Q: What does HSE give for a near-interface Ge dangling-bond defect in SiO2/Ge(001) (three Ge neighbors) after substitution of N for the undercoordinated atom (depth in Ge = 1.0 Å, relative to interface 2) (remark: one site in one model)?
A: The net spin moment (charge state -1) is 1 μB, the length of the N atom's shortest bond, to Ge (charge state -1) is 1.917 Å, the intrinsic atomic orbital (IAO) charge of the N atom (charge state -1) is -0.86 e and the largest Hirshfeld spin of one atom, on Ge (charge state -1) is 0.12 μB.

Q: What does LAK on r²SCAN geometries give for an O atom (bonded to 3 In and 1 Ga; to 2 In and 1 Ga without the defect; 2.51 Å from the defect) at interstitial H (charge -1; as H on metal; nearest metals In at 1.8 Å, In at 2.3 Å, Ga at 2.5 Å, In at 3.2 Å and Ga at 3.5 Å) in amorphous oxide of In and Ga in the atomic ratio 2:1 (remark: such values missed their lab check; a learned potential made the glass; usually not the lowest form at this charge)?
A: The quadrupole coupling C_Q of ¹⁷O is 4.56 MHz.

Task: estimate the GGA-PBEsol result for rock salt-type AlN:Be,Ti (8.33% Be, 8.33% Ti, relative to all cations) (zero pressure, one Al40Be4Ti4N48 SQS) (remark: not checked against measurements).
Answer: lattice constant a 4.052 Å

Task: estimate the RPBE on r²SCAN+rVV10 geometries result for (0001)-oriented wurtzite ZnO between shorted (110)-oriented tantalum electrodes (film of 8 cation planes, bcc Ta electrodes strained to match it, single polarization domain) (remark: the same calculation in HSE06 missed its lab check; an electrode reconstructed; an interface reacted; a band edge is near the Fermi level in r2SCAN+rVV10, so carriers may spill into the film).
Answer: electron barrier (interface that the polarization points away from) -0.98 eV, electron barrier (interface that the polarization points toward) -0.42 eV, hole barrier (interface that the polarization points away from) 1.88 eV and hole barrier (interface that the polarization points toward) 1.33 eV

Q: What does r²SCAN give for an O atom (bonded to 4 In; 2.99 Å from the defect) at an O vacancy (charge +2; the missing O was bonded to 4 In; nearest metals In at 2.1 Å, In at 2.3 Å, In at 2.6 Å, In at 2.7 Å and In at 3.3 Å) in amorphous In2O3 (remark: not checked against measurements; a learned potential made the glass; without the cell's charged background, about 0.2 eV higher per unit of positive charge; with the core hole its sign may differ)?
A: The initial-state O 1s binding-energy shift (relative to its element's mean in the defect-free film) is 0.23 eV and the initial-state O 1s binding-energy shift (relative to the same atom without the defect) is 0.14 eV.

Q: What does HSE give for a defect pair of H at an interstitial site and H at an interstitial site in θ-Al2O3 [C2/m] (charge -1, spin 1/2, about C1 symmetry, nucleus: Al with 4 O at 1.76 to 1.83 Å and 1 H at 2.00 Å, 2.0 Å from the atom with the most spin) (remark: this charge is never the stable one)?
A: The quadrupole coupling eQVzz/h of ²⁷Al is 5.96 MHz, the field-gradient asymmetry η is 0.60, the net spin on the atom (in its Voronoi cell) is 0.032 electrons, the net s spin on the atom (in its PAW sphere) is 0.002 electrons, the net p spin on the atom (in its PAW sphere) is 0.012 electrons and the net d spin on the atom (in its PAW sphere) is 0.013 electrons.

Task: estimate the RPBE on rescaled r²SCAN geometries result for an unsupported (100) film with a thickness of 0.7 nm, made of Ru2Si [Pnma] (16-atomic-layer slab, Ru-terminated on both sides, unrelaxed spacing of 0.18 Å to the subsurface Si layer) (remark: functionals differ widely on its moments).
Answer: largest atomic magnetic moment 0.00 μB

Task: estimate the PBEsol on r²SCAN geometries result for an extra Ti atom in amorphous W64B20N16 (relaxed from the largest voids, mean over sites) (remark: not checked against measurements; a learned potential made the glass; the glass settled further at some sites).
Answer: solution energy (against bulk Ti) -1.13 eV

Task: estimate the HSE result for a defect pair of substitutional N on the O site and substitutional F on the O site in zircon (O4SiZr) (most favourable atomic arrangement for each defect charge) (remark: not checked against measurements).
Answer: relaxation volume (charge 0) 3.3 Å³, slope of the formation energy with tensile biaxial strain in the (001) plane (charge 0) -51 meV/%, slope of the formation energy with tensile strain under uniaxial stress along [100] (charge 0, minimum over orientations) -49 meV/% and slope of the formation energy with tensile strain under uniaxial stress along [100] (charge 0, maximum over orientations) 0 meV/%

Q: What does transition-state theory on rev-vdW-DF2//r²SCAN+rVV10 give for the reaction La-O-H* + ZnEt2 → La-O-ZnEt* + C2H6 (next cycle's ligand exchange; following O-H* + LaCp3 → O-La(C5H5)2* + CpH and then O-La(C5H5)2* + H2O → O-La(C5H5)(OH)* + CpH and then O-La(C5H5)(OH)* + H2O → O-La(OH)2* + CpH; the grafted La is bonded to two O and two OH of the surface) on α-cristobalite SiO2(101) surface with 4.9 single silanol groups/nm² (1.63 nm² surface cell) (remark: r2SCAN+rVV10 missed its lab check on barriers; a higher saddle may lie on the way; other bonds change too; the starting surface has a lower form)?
A: The log10 of the rate constant of crossing the barrier in s⁻¹ (from the adsorbed state, 100 °C) is 6.6, the log10 of the rate constant of crossing the barrier in s⁻¹ (from the adsorbed state, 200 °C) is 7.9, the log10 of the rate constant of crossing the barrier in s⁻¹ (from the adsorbed state, 300 °C) is 8.8 and the log10 of the rate constant of crossing the barrier in s⁻¹ (from the adsorbed state, 400 °C) is 9.4.

Task: estimate the optB88-vdW//rev-vdW-DF2 result for the elementary step cyclo[C(CH)CHCHCHCH]* → cyclo[C(C)CHCHCHCH]* + H* on the Rh(100) surface (remark: the same calculation in rev-vdW-DF2 missed its lab check).
Answer: activation barrier from the adsorbed reactant 0.64 eV

Task: estimate the PBEsol ΔSCF on r²SCAN+rVV10 geometries result for a C atom (bonded to N and 3 C; one of 2 alike) of intact adsorbed SiH2(NHtBu)2 on 1 ML H(fcc)/Ru(0001) (adsorbed at an areal density of 0.63/nm²) (remark: not checked against measurements; at best metastable, as a reacted form is lower; a charge-transfer final state, so the main line may lie higher).
Answer: core-level C 1s binding-energy shift (relative to C bonded to N and 3 C in gaseous SiH2(NHtBu)2, after adding the adsorbate-free surface's work function) -0.40 eV